Computed values

compound  space group  functional  result
orthorhombic Al4InN5  No. 44  PET-OMAD-S (machine-learned potential)  shear modulus (Hill average) 95.14 GPa; Young's modulus (Hill average) 242.7 GPa; Poisson's ratio (Hill average) 0.275; Vickers hardness (empirical estimate) 14.37 GPa; longitudinal speed of sound in a polycrystal 8.465 km/s; transverse speed of sound in a polycrystal 4.714 km/s
orthorhombic Li2Na2KRb3Te4  No. 42  B3LYP  calculated smallest direct gap 3.397 eV